Computed values

| crystal | symmetry | case | method | remark | result |
|---|---|---|---|---|---|
| tetragonal AlAgCu2 | No. 99 | - | optB86b-vdW | - | N(E) within ~0.2 eV of EF 0.265 states/eV per atom; mean Fermi velocity ⟨vF⟩ 11.10 10⁵ m/s |
| rhombohedral SrAu | No. 166 | - | PBEsol+D3(BJ) | doubtful: it relaxed to a cell whose proportions differ from the given one's by over 8% | N(E) within ~0.2 eV of EF 0.541 states/eV per atom; mean Fermi velocity ⟨vF⟩ 5.448 10⁵ m/s |
| Co2ZnSn | Fm-3m | +2.4% biaxial strain in the (110) plane, other dimensions held | PBEsol | - | N(E) within ~0.2 eV of EF 0.674 states/eV per atom; mean Fermi velocity ⟨vF⟩ 3.123 10⁵ m/s; spin polarization ratio near the Fermi energy 36.06 %; maximum local spin moment 0.278 Bohr magnetons; strain energy 17.15 meV per atom; mean in-plane normal stress in the tension-positive convention 8.330 GPa |
| YHfN2 | R-3m | - | optB88-vdW | - | N(E) within ~0.2 eV of EF 0.223 states/eV per atom; mean Fermi velocity ⟨vF⟩ 8.821 10⁵ m/s |
| hexagonal Pd2Ge | No. 189 | (0001) in-plane biaxial strain of +3%, no out-of-plane cell relaxation | AM05 | - | N(E) within ~0.2 eV of EF 0.264 states/eV per atom |
| rhombohedral Si3Te4 | No. 166 | - | optB86b-vdW | doubtful | N(E) within ~0.2 eV of EF 0.492 states/eV per atom |
| trigonal In7Sn2 | No. 162 | - | OFR2 | doubtful | N(E) within ~0.2 eV of EF 0.451 states/eV per atom |
| cubic Zr3GaC | No. 221 | - | HSE03 | - | N(E) within ~0.2 eV of EF 0.389 states/eV per atom; G_VRH 85.00 GPa; isotropic Young's modulus in the Voigt–Reuss–Hill (VRH) scheme 213.6 GPa; C11 303.8 GPa; C12 67.65 GPa; C44 68.05 GPa |